Calculated properties

double perovskite Sr2GdIrO6 | r2SCAN | resistivity–mean free path product along the worst axis: 50.7 ×10⁻¹⁶ Ω m² | transport spin polarization P_t: 100 %
Ca2In8Al in P4/mmm | r2SCAN | unscreened plasma frequency: 5.90 eV | RMS Fermi velocity: 9.05 ×10⁵ m/s | ρ·λ: 13.7 ×10⁻¹⁶ Ω m² | plasma frequency along the direction where it is lowest: 5.52 eV | ħω_p (max): 6.07 eV | product of resistivity and electron mean free path along the most favourable axis: 13.6 ×10⁻¹⁶ Ω m²
Sr2PtGe in P21/m | r2SCAN (remark: metallic, and in good metals electrons carry most of the heat) | bulk/shear modulus ratio: 2.62 | compressional wave velocity: 3.30 km s⁻¹ | shear-wave speed c_s: 1.66 km s⁻¹ | average elastic wave velocity v_m: 1.86 km s⁻¹ | Debye temperature: 181 K | minimum lattice thermal conductivity: 0.39 W/m-K
ErMoO4F in P21/c | r2SCAN | electron m* (∥ a): 2.5 m_0 | electron effective mass perpendicular to the ab plane: 3.3 m_0 | m_e*[010]: 18 m_0
Ca4AgBi in C2/c | r2SCAN | calculated band gap in the presence of spin-orbit coupling: 0.00 eV
BiFe2OsO8 in Cmmm | r2SCAN+U | avg. Bader vol. (Bi): 13.8 Å^3 | avg. Bader vol. (Fe): 7.8 Å^3 | avg. Bader vol. (Os): 10.2 Å^3 | avg. Bader vol. (O): 12.3 Å^3
La6RuRhIn2 in R-3 | r2SCAN | electron occupation of the 4d subshell per rhodium atom: 8.3 | E_F-referenced center of mass of the occupied Rh 4d partial DOS: -3.33 eV | electron occupation of the 5s subshell per indium atom: 1.3 | E_F-referenced center of mass of the occupied In 5s partial DOS: -5.01 eV | electron occupation of the 5p subshell per indium atom: 2.4 | E_F-referenced center of mass of the occupied In 5p partial DOS: -0.93 eV
RbAgCoBr5 in C2/c | r2SCAN+U+rVV10 | Co-site V_zz: -2.18 ×10²¹ V/m² | η_Q(Co): 0.06 | abs(C_Q) for Co: 22.1 MHz | position of the highest-frequency peak in the cobalt NQR spectrum: 4.74 MHz
NaBaPt2Pb4 in Amm2 | r2SCAN | optical dielectric constant (real part, 633 nm): 3.5 | ε″(633 nm): 16
Sr2Ni9Ga in Cmmm | r2SCAN (remark: metallic, and in good metals electrons carry most of the heat) | bulk/shear modulus ratio: 2.16 | compressional wave velocity: 5.18 km s⁻¹ | shear-wave speed c_s: 2.77 km s⁻¹ | average elastic wave velocity v_m: 3.10 km s⁻¹ | Debye temperature: 379 K | minimum lattice thermal conductivity: 1.0 W/m-K
ScMg2Au in Cmcm | r2SCAN | unscreened plasma frequency: 3.93 eV | RMS Fermi velocity: 4.40 ×10⁵ m/s | ρ·λ: 15.0 ×10⁻¹⁶ Ω m² | plasma frequency along the direction where it is lowest: 3.81 eV | ħω_p (max): 4.00 eV | product of resistivity and electron mean free path along the most favourable axis: 14.6 ×10⁻¹⁶ Ω m²
BaCo2O4 in Pmmn | r2SCAN+U | m*_DOS (electrons): 1.1 m_0 | effective density of states in the conduction band at 300 K: 2.8e+19 cm^-3 | energy distance from the lowest conduction band to the next: 0.12 eV | effective mass of holes: 3.3 m_0 | valence-band density-of-states effective mass: 9.5 m_0 | effective density of states for holes at T = 300 K: 7.3e+20 cm^-3